{"compound": "Nb-N bond breaking by aqueous HCl etchant on surface-oxidized Nb nitride (surface cluster model NbO(OH)2-NHNbO(OH)2)", "system": "pathway with the new ligand coordinating to the metal first, 3 additional explicit waters, preformed etchant complex at 1 mol/L", "method": "ωB97M-V/C-PCM//B3LYP-D4", "remark": "this method missed its lab check; no saddle was found, so a constrained structure stands in for it; includes the metal's uptake of water; the metal may hold too few waters; forms with a further bridge, which can be much lower, were left out", "Gibbs energy of the second transition state relative to the separated reactants (Nb-N breaks, 25 °C) [kJ/mol]": -78.4}
{"compound": "Al_Ti in the TiN(001)/m-HfO2(010)/TiN(001) stack with 3.7 excess O per nm²", "system": "at interface 1, in the electrode monolayer next to the oxide, with 5 N–defect and 1 O–defect bonds, 9.4×10¹³ cm⁻²", "method": "LAK", "remark": "one site in one model; only its sign was checked against measurements", "shift of the electron barrier (positive if the effective work function rises) [eV]": 0.00}
{"compound": "dmpd adsorbed on Ru(10-11)", "system": "dmpd: 2,4-dimethylpentadienyl", "method": "r2SCAN+rVV10//rev-vdW-DF2", "remark": "the same calculation in rev-vdW-DF2 missed its lab check", "formation energy (against CH4(g) and H2(g)) [eV]": 4.08}
{"compound": "amorphous In2O3", "system": "O atom (bonded to 3 In at 2.05 to 2.15 Å), defect-free, quenched sample 2", "method": "LAK on r2SCAN geometries", "remark": "such values missed their lab check; a learned potential made the glass", "quadrupole coupling C_Q of ¹⁷O [MHz]": -3.51}